First-principles data

| Formula | System | Functional | Remark | Energetically favored charge state with the Fermi level at the top of the valence band of amorphous InGaZnO4 [e] |
|---|---|---|---|---|
| Fe replacing Ga near the amorphous SiO2/amorphous InGaZnO4 interface (structural model 2) | 4.1 Å into the a-InGaZnO4 from interface 1 | HISS | one site in one model; shallow levels aren't counted; includes a wider rearrangement of the stack | 2 |
| oxygen-vacancy–nitrogen complex near the interface of an amorphous Al2O3 film on amorphous InGaZnO4 | 1.2 Å into the a-Al2O3 from interface 1 | HISS | one site in one model; shallow levels aren't counted; the passivant doesn't stay bonded at the defect; includes a wider rearrangement of the stack; a more oxidized form may be more stable; its depth differs with its charge | 5 |